Simulation summary

SevenNet-l3i5 (machine-learned potential) gives LaTiPt2Ge2 (space group P-3m1) (remark: without LO-TO splitting) a highest phonon wavenumber at q = 0 (without LO–TO splitting) of 212 1/cm.
r²SCAN predicts that In5AlN4As2 (space group P3m1) has a volume per atom of 18 Å^3/atom.